DFT results

Crystal; Space group; System; Theory; Remark; Result; measured
isolated Bi adatom on an unsupported GaSe monolayer; -; -; HSE06; such values missed their lab check; "transition level above valence band (+1/0) 1.08 eV; transition level below conduction band (+1/0) 1.76 eV; transition level relative to the vacuum level (+1/0) -5.23 eV; transition level above valence band (0/-1) 3.05 eV; transition level below conduction band (0/-1) -0.20 eV; transition level relative to the vacuum level (0/-1) -3.26 eV"; -
4H-silicon carbide; -; Rh-for-Si substitution, ground-state configuration in each charge state; r2SCAN; not checked against measurements; "transition level above valence band (0/-1) 1.88 eV; pressure coefficient of the transition level's height above the valence band (0/-1) 7 meV/GPa; pressure coefficient of the transition level's depth below the conduction band (0/-1) -4 meV/GPa"; -
gallium(III) nitride (GaN); -; P-for-N substitution adjacent to interstitial N, ground-state configuration in each charge state; HSE06; not checked against measurements; "transition level above valence band (0/-1) 2.85 eV; pressure coefficient of the transition level's height above the valence band (0/-1) 6 meV/GPa; pressure coefficient of the transition level's depth below the conduction band (0/-1) 32 meV/GPa"; -
Rh substituting for W in free-standing monolayer 2H-WS2; -; -; r2SCAN+rVV10+SOC; such values missed their lab check; "transition level above valence band (+2/+1) -0.83 eV; transition level below conduction band (+2/+1) 2.54 eV; transition level relative to the vacuum level (+2/+1) -6.55 eV; transition level above valence band (+1/0) 0.20 eV; transition level below conduction band (+1/0) 1.51 eV; transition level relative to the vacuum level (+1/0) -5.52 eV"; -
aluminum nitride (AlN); -; Si-for-N substitution, spin state with total moment 2 μB for defect charge +1 and 1 μB for defect charge 0; r2SCAN; this method missed its lab check; "transition level above valence band (+1/0) 1.74 eV; transition level below conduction band (+1/0) 3.16 eV"; AlN (P63mc): defect level below the conduction band = 250 meV (for Si, donor, activation energy), defect level below the conduction band = 0.32 eV (for Si, donor, activation energy, Hall effect)
Fe_W-V_Se defect pair in a free-standing 2H-WSe2 monolayer; -; -; dielectric-dependent range-separated hybrid r2SCAN; such values missed their lab check; "transition level above valence band (+1/0) 0.54 eV; transition level below conduction band (+1/0) 2.03 eV; transition level relative to the vacuum level (+1/0) -5.22 eV; transition level above valence band (0/-1) 1.45 eV; transition level below conduction band (0/-1) 1.12 eV; transition level relative to the vacuum level (0/-1) -4.31 eV"; -
carbon on the nitrogen site in freestanding monolayer h-BN; -; -; HSE06; such values missed their lab check; "transition level above valence band (+1/0) -0.51 eV; transition level relative to the vacuum level (+1/0) -7.07 eV; transition level above valence band (0/-1) 3.07 eV; transition level relative to the vacuum level (0/-1) -3.50 eV"; -
β-silicon nitride; -; Sb-for-Si substitution, spin state with total moment 0 μB for defect charge +1 and 1 μB for defect charge 0; DD-r2SCAN; one charge is never the lowest (negative U); "transition level above valence band (+1/0) 3.98 eV; transition level below conduction band (+1/0) 2.97 eV"; -
wurtzite BeO; P63mc; S on O's site; r2SCAN with HSE06 band edges; the host's gap may be too narrow; "transition level above valence band (+2/+1) 1.39 eV; transition level below conduction band (+2/+1) 8.17 eV"; -
CuAu-I ordered InGaAs2; P-4m2; vacancy of Ga next to interstitial H, an ordered alloy, in its lowest form at each charge; HSE06; not checked against measurements; "transition level above valence band (0/-1) 0.06 eV; pressure coefficient of the transition level's height above the valence band (0/-1) -16 meV/GPa; pressure coefficient of the transition level's depth below the conduction band (0/-1) 120 meV/GPa"; -
IGZO (InGaZnO4); #10; Pt-for-Ga substitution, ordered cations, ground-state configuration in each charge state; r2SCAN; not checked against measurements; "transition level above valence band (0/-1) 1.61 eV; pressure coefficient of the transition level's height above the valence band (0/-1) 6 meV/GPa; pressure coefficient of the transition level's depth below the conduction band (0/-1) 14 meV/GPa"; -
monoclinic hafnium dioxide; #14; Na-for-Hf substitution, spin state with total moment 3 μB for defect charge +2 and 2 μB for defect charge +1; HSE06; "the spin is unsure; the same atoms are lower as another defect; the host itself traps this carrier about as well"; "transition level above valence band (+2/+1) 0.42 eV; transition level below conduction band (+2/+1) 5.30 eV"; -
tetragonal lead titanium oxide; -; Ru interstitial defect; HSE06; "a lower state may be missing; less sure for a partly filled d or f shell; the host's gap is unsure; this method missed its lab check"; "transition level above valence band (+4/+3) 0.62 eV; transition level below conduction band (+4/+3) 2.53 eV; transition level above valence band (+3/+2) 1.06 eV; transition level below conduction band (+3/+2) 2.08 eV; transition level above valence band (+2/+1) 1.36 eV; transition level below conduction band (+2/+1) 1.78 eV"; -
zinc-blende GeSi; -; Se-for-Ge substitution; HSE06; -; "transition level above valence band (+2/+1) 0.42 eV; transition level below conduction band (+2/+1) 0.68 eV; transition level above valence band (+1/0) 0.78 eV; transition level below conduction band (+1/0) 0.31 eV"; -
ScAl7N8; #8; Si-for-Sc substitution, ordered alloy; DD-RSH-CAM; this method missed its lab check; "transition level above valence band (+1/0) 5.85 eV; transition level below conduction band (+1/0) 0.16 eV"; -
diamond cubic Si; Fd-3m; Zn on Si's site, in its lowest form at each charge; r2SCAN; -; "transition level above valence band (-1/-2) 0.46 eV; pressure coefficient of the transition level's height above the valence band (-1/-2) -3 meV/GPa; pressure coefficient of the transition level's depth below the conduction band (-1/-2) -15 meV/GPa"; Si (Fd-3m): defect level above the valence band = 0.31 eV (for Zn, double acceptor, lower level)
ferroelectric lithium tantalate; #161; S-for-O substitution; G0W0@r2SCAN + r2SCAN relaxation energies; "the host's gap is unsure; not converged with the cell's size; not checked against measurements"; "transition level above valence band (+4/+2) 2.33 eV; transition level above valence band (+2/0) 2.77 eV"; -
Se substitutional at the In site of freestanding single-layer InSe; -; -; dielectric-dependent range-separated hybrid r2SCAN; "the defect holds the carrier little better than the perfect sheet does; such values missed their lab check"; "transition level above valence band (+2/+1) 0.03 eV; transition level below conduction band (+2/+1) 3.15 eV; transition level relative to the vacuum level (+2/+1) -6.92 eV"; -
indium(III) phosphide (InP); -; Si-for-In substitution; DD-RSH-CAM + a hydrogenic model with r2SCAN's band mass; this method missed its lab check; "transition level above valence band (+1/0) 1.45 eV; transition level below conduction band (+1/0) 0.00 eV"; InP (F-43m): defect level below the conduction band = 7 meV (for Si, donor, In site)
GaAl7N8; #8; Sn-for-Al substitution, atomically ordered alloy, substitution at the 4b Wyckoff site, 4 neighbouring N atoms, average site–N distance 1.89 Å; HSE06; "the host's gap may be too narrow; this method missed its lab check"; "transition level above valence band (+1/-1) 4.42 eV; transition level below conduction band (+1/-1) 0.80 eV"; -
lanthanum interstitial in methylated silica glass (SiCOH) with two methyls per three silicon atoms; -; averaged over cells with only the lowest-energy site of each counted; r2SCAN+rVV10 on r2SCAN geometries; "not checked against measurements; the glass is a bond-switching model"; "transition level above valence band (+2/+1) 1.75 eV; transition level above valence band (+1/0) 4.96 eV"; -
monoclinic zirconium oxide; -; Si-for-Zr substitution, spin state with total moment 1 μB for defect charge -1 and 0 μB for defect charge -2; r2SCAN; "one charge would lose its carrier to a band; this method missed its lab check"; "transition level above valence band (-1/-2) 4.20 eV; transition level below conduction band (-1/-2) -0.04 eV"; -
Ru atom dissolved interstitially in amorphous Ta3N5; -; averaged over cells with only the lowest-energy site of each counted; HSE06 on r2SCAN geometries; "not checked against measurements; a learned potential made the glass; charge or spin leaves the guest in some cells"; "transition level above valence band (+2/+1) 1.82 eV; transition level above valence band (+1/0) 1.94 eV"; -
Nb_Hf in free-standing monolayer 1T-HfSe2; -; -; HSE06; "depends on the cell's size; such values missed their lab check"; "transition level above valence band (-1/-2) 1.55 eV; transition level below conduction band (-1/-2) -0.19 eV; transition level relative to the vacuum level (-1/-2) -4.59 eV"; -
cubic diamond (carbon); -; Ni on a lattice site, spin state with total moment 0 μB for defect charge +2 and 1 μB for defect charge +1; DD-r2SCAN; -; "transition level above valence band (+2/+1) 0.35 eV; transition level below conduction band (+2/+1) 5.24 eV"; -
rutile germanium oxide; #136; Na-for-Ge substitution; HSE06; "a charge may not be stable; the host's gap may be too narrow"; "transition level above valence band (-1/-2) 1.18 eV; transition level below conduction band (-1/-2) 2.62 eV; transition level above valence band (-2/-3) 1.41 eV; transition level below conduction band (-2/-3) 2.40 eV"; -
Zr_Mo-V_Te defect pair in a free-standing 2H-MoTe2 monolayer; -; -; r2SCAN+rVV10; such values missed their lab check; "transition level above valence band (-1/-2) 1.12 eV; transition level below conduction band (-1/-2) 0.05 eV; transition level relative to the vacuum level (-1/-2) -3.96 eV"; -
HZO (HfZrO4); #2; Cu-for-Zr substitution, ordered alloy; HSE06; "less sure for a partly filled d or f shell; the host's gap may be too narrow; this method missed its lab check"; "transition level above valence band (+1/-1) 1.05 eV; transition level below conduction band (+1/-1) 4.40 eV; transition level above valence band (-1/-2) 1.43 eV; transition level below conduction band (-1/-2) 4.02 eV; transition level above valence band (-2/-3) 4.31 eV; transition level below conduction band (-2/-3) 1.14 eV"; -
Mo_Hf in free-standing monolayer 1T-HfS2; -; -; r2SCAN+rVV10; such values missed their lab check; "transition level above valence band (0/-1) 0.73 eV; transition level below conduction band (0/-1) 0.90 eV; transition level relative to the vacuum level (0/-1) -5.98 eV"; -
molybdenite (molybdenum(IV) sulfide); #194; Li-for-Mo substitution; HSE06; -; "transition level above valence band (0/-1) 0.13 eV; transition level below conduction band (0/-1) 1.32 eV"; -
In4AsP3; P-43m; interstitial Al, an ordered alloy; r2SCAN+rVV10 with HSE06 band edges; a lower state may be missing; "transition level above valence band (+2/+1) 1.03 eV; transition level below conduction band (+2/+1) 0.12 eV"; -
diamond-cubic Ge; Fd-3m; interstitial Ti; HSE06; "an unsure finite-size correction; a lower state may be missing; spin-orbit coupling matters here, and is left out; less sure for a partly filled d or f shell; a charge may not be stable; this method missed its lab check"; "transition level above valence band (+2/+1) 0.14 eV; transition level below conduction band (+2/+1) 0.62 eV"; -